Compound	Space group	Method	Result
ScHf3Co4	#47	r2SCAN meta-GGA	logarithmic volume derivative of the magnetic moment 1.51; bulk modulus under hydrostatic loading 142 GPa
Ca2PuI6	#12	HSE06 hybrid DFT	calculated energy gap 1.02 eV
HgCdS2	#122	r2SCAN+rVV10	Hg 5d electron count per atom (filled states) 10; Hg 5d-band center vs. VBM (occupied states) -6.24 eV; Cd 4d electron count per atom (filled states) 10; Cd 4d-band center vs. VBM (occupied states) -7.85 eV; S 3p electron count per atom (filled states) 5.1; S 3p-band center vs. VBM (occupied states) -2.37 eV
Hf2N2S	#194	r2SCAN meta-GGA	K/μ 2.29; v_l 5.40 km s⁻¹; speed of sound (transverse waves) 2.84 km s⁻¹; mean acoustic wave velocity 3.18 km s⁻¹; T_Debye 390 K; lower limit of lattice thermal conductivity 1.1 W m-1 K-1